- free-standing (101)-oriented anatase TiO2 film (I41/amd, 6 cation layers thick), 2×1 cell, bare, doped with 1 N for O and 1 F for O per 39 Å² cell, dopants in the outermost cation layer: one-shot HSE06 on r²SCAN+rVV10 orbitals and geometries (remark: not checked against measurements) energy of solution of N from HF and NH3, releasing H2O 1.047 eV per N
- isolated slab of 6 cation layers cleaved from bulk rutile GeO2 (P42/mnm) along the (110) plane, 2×1 cell, bare, doped with 2 N for O and 1 O vacancy per 36 Å² cell, dopants in the middle layers: r²SCAN on r²SCAN+rVV10 geometries (remark: not checked against measurements) N dopant formation energy with NH3 as the source and H2O as the sink 2.562 eV per N, vacuum-level step change abs(ΔE_vac(doped) − ΔE_vac(undoped)) 0.01 eV